DFT results

[LDA on rescaled PBEsol geometries] Ta (space group Im-3m), (3 2 -1) surface, unreconstructed, vicinal to (110) (remark: not checked against measurements): surface energy σ = 2.9 J m⁻²
[DD-PBE0] one H substituting for O in amorphous In-Ga-Zn oxide (In:Ga:Zn = 3:1:1), per-site values, averaged (remark: a learned potential made the glass; not checked against measurements; in r2SCAN it would probably ionise first at some sites): minimum one-step migration barrier of H from a metal cation to a lattice oxygen, giving OH, in the +1 charge state = 1.17 eV, Ea,min of a single metal-to-metal H hop, q = +1 = 1.40 eV
[TASK on r²SCAN geometries] crystalline silicon (Fd-3m) doped to 1.5×10²¹ cm⁻³ with substitutional gallium (3.12 atomic percent), periodically repeated neutral dopants, lattice constants fixed at the undoped r2SCAN values, no SOC (remark: not checked against measurements): impurity scattering potential for holes (rms matrix element times cell volume) at q = 0.82 Å⁻¹ and 0.32 eV from the valence band edge = 110 eV Å³
[r²SCAN+rVV10//rev-vdW-DF2] dissociation of adsorbed CH₃CHCH₂N(CH₃)CH₃ into adsorbed CH₃N(CH₃)CH₂CHCH₂ and H on the Ni/Si-terminated NiSi(111) surface (remark: the same calculation in rev-vdW-DF2 missed its lab check): activation energy from the adsorbed reactant = 1.73 eV
[rev-vdW-DF2] HfBr₄/β-Mo₂N(001) adsorption system, bare surface, adsorbed without dissociation, 0.69/nm² (remark: the surface is metastable, as it has a lower form): shortest Hf-Mo bond length between adsorbate and surface = 2.93 Å
[HSE06//r²SCAN+rVV10] Si₀.₅Ge₀.₅(100)-(2×1), initially with one H on each dimer atom, in which 6.5 H per nm² have been swapped for I, removal of one surface atom as GeI4(g), 1.23 nm² slab cell (remark: not checked against measurements; an upper bound; one random arrangement of the alloy): removal energy at the easiest site found, with any ligands taken from the surface = 5.14 eV
[HSE06] C-substituted Pca2₁ Hf₀.₅Zr₀.₅O₂, 6.25% of cation sites, 0 GPa, Hf₁₅Zr₁₅C₂O₆₄ quasirandom supercell, single configuration (remark: not checked against measurements): calculated band gap (counting any defect levels) = 5.4 eV
[r2SCAN] Cu (copper) (space group Fm-3m, no. 225), substitutional Re solute on the Cu site at a coherent (111) twin boundary: net atomic charge of Re from Bader analysis, site nearest the fault plane = 0.02 e, nearest-neighbour distance of Re at the site closest to the fault plane = 2.555 Å, Bader charge on Re in the bulk-like region far from the fault = 0.01 e, nearest-neighbor distance of Re far from the fault = 2.558 Å, relaxation volume at a bulk-like site far from the fault plane = 4.4 Å^3